formula; space group; theory; result
Sr5Co16Si8; Cmmm; DFT (r2SCAN); formation energy -0.3 eV/atom
Sc16HfSi15O56; R-3m; DFT (r2SCAN); total magnetic moment per atom 0.0 μB per atom